With DFT-PBEsol, we obtain for Nb2LiNaO6 (R3) (-2.4% strain along the [0001] axis, no transverse cell relaxation) a theoretical smallest valence-to-conduction band gap at the same k-point of 3.163 eV.